Simulation summary

According to DD-r2SCAN, N on O's site next to Ta on Hf's site in monoclinic HfO2 in P21/c (on the O site with 4 Hf neighbours at a mean 2.20 Å, net spin 1 μB at charge -1 and 2 μB at charge -2) (remark: the pair isn't bound at some charges; the host also self-traps holes; such values missed their lab check) has a vertical photoluminescence energy for hole capture at charge -2 of 5.13 eV.
At the HISS level, the Cl_C–V_Si center in 4H-SiC (hk configuration, C(h) and Si(k) sites, total magnetic moment 2 μ_B for q = +1 and 1 μ_B for q = 0) (remark: the spin is unsure; such values missed their lab check) shows a photon energy of vertical emission on electron capture at charge +1, if radiative of 1.40 eV, a vertical photoionisation energy for electron release from charge state 0 of 2.26 eV, a vertical photoluminescence energy for hole capture at charge 0 of 1.42 eV and a vertical photoionization energy for hole emission from charge state +1 of 2.28 eV.
At the HISS level, Ta_Hf in ordered Hf0.5Zr0.5O2 in Pc (total magnetization (μB): 1 for q = -2, 0 for q = -3) (remark: one charge is never the lowest (negative U); a lower electronic state was found; the host also self-traps holes; such values missed their lab check) shows a vertical photoluminescence energy for hole capture at charge -3 of 4.60 eV.
According to DD-r2SCAN, the Al_Si–Pt_Si center in c-Si (total magnetization (μB): 0 for q = +1, 1 for q = 0) (remark: such values missed their lab check) has a photon energy of vertical emission on electron capture at charge +1, if radiative of 0.70 eV, a vertical photoionisation energy for electron release from charge state 0 of 0.95 eV, a vertical photoluminescence energy for hole capture at charge 0 of 0.20 eV and a vertical photoionization energy for hole emission from charge state +1 of 0.45 eV.
At the r2SCAN meta-GGA level, Zn_Ga in β-Ga2O3 in C2/m (4-fold O-coordinated Ga site, mean distance 1.84 Å, total magnetic moment 1 μB for q = 0 and 0 μB for q = -1, metastable configuration for q = -1) (remark: such energies were too low in their lab check) shows a photon energy of vertical emission on electron capture at charge 0, if radiative of 2.08 eV.
According to HSE06 hybrid DFT, the Zn_Al–H_i center in wurtzite AlN (total magnetization (μB): 1 for q = -1, 0 for q = -2) (remark: one charge is never the lowest (negative U); the pair isn't bound at some charges; such energies were too low in their lab check) has a photon energy of vertical emission on electron capture at charge -1, if radiative of 1.19 eV, a vertical photoionisation energy for electron release from charge state -2 of 3.96 eV, a vertical photoluminescence energy for hole capture at charge -2 of 1.64 eV and a vertical photoionization energy for hole emission from charge state -1 of 4.41 eV.
According to HSE06 hybrid DFT, C on O's site in hexagonal La2O3 in P-3m1 (net spin 1 μB at charge -1 and 0 μB at charge -2) (remark: such energies were too low in their lab check) has a photon energy of vertical emission on electron capture at charge -1, if radiative of 0.89 eV and a vertical photoionisation energy for electron release from charge state -2 of 2.35 eV.
According to DD-r2SCAN, V_Ti in anatase (TiO2) (total magnetization (μB): 1 for q = -3, 0 for q = -4) (remark: one charge is never the lowest (negative U); such values missed their lab check) has a photon energy of vertical emission on electron capture at charge -3, if radiative of 0.96 eV.